formula & symmetry & case & theory & effective mass of electrons [m0] \\
\hline
In$_{2}$TeSe & #160 & under biaxial strain of -4.5% in the (0001) plane & PBE+D3(BJ) & 0.09 \\
HgAlGaS$_{4}$ & #3 & +1.5% shear, axes [010] and [100] & PBEsol & 0.21 \\
WMoSe3Te & P3m1 & -2.4% biaxial strain in the (0001) plane & PBE+D3(BJ) & 0.47 \\
ZrGe$_{3}$O$_{8}$ & #6 & - & PBE & 0.57 \\
pyrargyrite (Ag$_{3}$SbS$_{3}$) & - & under biaxial strain of -1.6% in the (0001) plane & PW91 & 0.44 \\
chalcopyrite CuAlTe$_{2}$ & - & - & PBEsol & 0.10 \\
Al$_{2}$SbAs & #160 & - & PBE & 0.09 \\
Cd$_{3}$MnTe$_{4}$ & #25 & under biaxial strain of +3% in the (001) plane & LDA & 0.10 \\